Calculated properties

Crystal & Symmetry & Method & 4d-projected local density of states at the Fermi level per eV per niobium atom & 4d-projected local density of states at the Fermi level per eV per molybdenum atom & 4s-projected local density of states at the Fermi level per eV per gallium atom & 4p-projected local density of states at the Fermi level per eV per gallium atom & 2p-projected local density of states at the Fermi level per eV per carbon atom \\
\hline
NbMoGaC & P6$_{3}$mc & r²SCAN & 0.78 & 0.93 & 0.075 & 0.18 & 0.11 \\